DFT results

| formula | symmetry | case | method | remark | result |
|---|---|---|---|---|---|
| lone niobium atom on a free-standing one-layer 1H-NbS2 membrane with one vacant S column (two S atoms missing) | - | - | r2SCAN+rVV10 on rev-vdW-DF2 geometries | this method missed its lab check; noisy, as this method makes the sheet falsely magnetic; a lower state that displaces an atom of the sheet isn't counted | E_ads at the most favorable site, referenced to the isolated atom, positive for binding 6.47 eV; energy relative to an adatom on the pristine sheet at its deepest site -0.11 eV |
| one Mo atom on free-standing monolayer 1T-HfSe2 with one Se vacancy in the upper face | - | - | r2SCAN+rVV10 | this method missed its lab check | E_ads at the most favorable site, referenced to the isolated atom, positive for binding 3.26 eV; E_TS − E_free atom for penetration through the sheet -1.46 eV; energy at the most stable site relative to bulk Mo 2.73 eV; relative energy of the pass-through transition state (zero: Mo atom in its bulk) 4.53 eV; energy relative to an adatom on the pristine sheet at its deepest site -0.52 eV; transition-state energy for passing through the sheet, relative to an adatom on the pristine sheet 1.27 eV |
| Ir | Fm-3m | Al-Al pair (Al on Ir's site), 108-site supercell, 3.83 Å apart, on lattice sites 3.85 Å apart, sharing 4 host neighbours | DFT (r2SCAN) | this method missed its lab check on indium's pairs in Cu and Ag | binding energy of the complex (positive if association is favoured) -0.142 eV |
| isolated Bi atom on substrate-free 1H-MoSe2 single layer with two side-by-side through-thickness Se divacancies | - | - | HSE06+rVV10 on r2SCAN+rVV10 geometries | the same calculation in r2SCAN+rVV10 missed its lab check | E_ads at the most favorable site, referenced to the isolated atom, positive for binding 3.44 eV; E_TS − E_free atom for penetration through the sheet -2.12 eV; energy relative to an adatom on the pristine sheet at its deepest site -3.05 eV; transition-state energy for passing through the sheet, relative to an adatom on the pristine sheet -1.73 eV |
| one Mo atom on suspended single-layer 1H-MoS2 with one O substituting for S on the upper side | - | - | rev-vdW-DF2 on r2SCAN+rVV10 geometries | the same calculation in r2SCAN+rVV10 missed its lab check | E_ads at the most favorable site, referenced to the isolated atom, positive for binding 3.28 eV; E_TS − E_free atom for penetration through the sheet 0.07 eV; energy relative to an adatom on the pristine sheet at its deepest site -1.57 eV; transition-state energy for passing through the sheet, relative to an adatom on the pristine sheet 1.77 eV |
| single calcium atom on free-standing graphene with a four-atom vacancy centred on one C with its three neighbours, its 6 edge atoms each bonded to one H | - | - | HSE06+rVV10 on r2SCAN+rVV10 geometries | the same calculation in r2SCAN+rVV10 missed its lab check | E_ads at the most favorable site, referenced to the isolated atom, positive for binding 2.19 eV; E_TS − E_free atom for penetration through the sheet -1.70 eV; energy relative to an adatom on the pristine sheet at its deepest site -1.29 eV; transition-state energy for passing through the sheet, relative to an adatom on the pristine sheet -0.80 eV |
| single Mo atom on suspended pristine graphene, 4% biaxial tension applied | - | - | RPBE on r2SCAN+rVV10 geometries | the same calculation in r2SCAN+rVV10 missed its lab check | E_ads at the most favorable site, referenced to the isolated atom, positive for binding -0.02 eV; E_TS − E_free atom for penetration through the sheet 4.95 eV |
| free-standing defect-free H-phase WSe2 monolayer with one Ru adatom, at 6% biaxial tensile strain | - | - | RPBE on r2SCAN+rVV10 geometries | the same calculation in r2SCAN+rVV10 missed its lab check | E_ads at the most favorable site, referenced to the isolated atom, positive for binding 2.98 eV; E_TS − E_free atom for penetration through the sheet -1.86 eV |